Calculated properties

Formula	Space group	Functional	Result
Ba10CoMo9O40	I-4	r²SCAN+U	formation energy per atom -2.53 eV per atom
CuC2N3	Cmcm	r²SCAN+rVV10	theoretical density 2.83 g cm⁻³; ΔE vs. competing phases 346 meV atom⁻¹; cohesive energy (E_coh) 5.33 eV per atom